Y2Cu2Sn (space group Immm, #71) by r2SCAN meta-GGA => magnetization 0.091 T, spin polarisation at the Fermi level 12 %